DFT results

HSE06 hybrid DFT predicts that PbGe15O32 [Cmmm] has a calculated band gap with spin-orbit coupling of 3.29 eV.

HSE06 hybrid DFT gives Ga5La5SrSiO18 [P3, trigonal] a calculated band gap with spin-orbit coupling of 5.34 eV.

HSE06 hybrid DFT predicts that ordered HgIn0.25Ga1.75O4 [C2/m, monoclinic] has a calculated band gap with spin-orbit coupling of 2.06 eV.

HSE06 hybrid DFT gives HfGa5AcLa4SrO18 [P3, trigonal] a calculated band gap with spin-orbit coupling of 5.58 eV.

HSE06 hybrid DFT predicts that BiGaGe6O16 [Pmmn] has a calculated band gap with spin-orbit coupling of 2.07 eV.

HSE06 hybrid DFT gives HfGa10La10Sr2SiO36 [P3, trigonal] a calculated band gap with spin-orbit coupling of 5.43 eV.